Simulation summary

| Crystal | Symmetry | Functional | E_f [eV/atom] |
|---|---|---|---|
| SrV4Au3O12 | P-1 | PBE+U | -1.92 |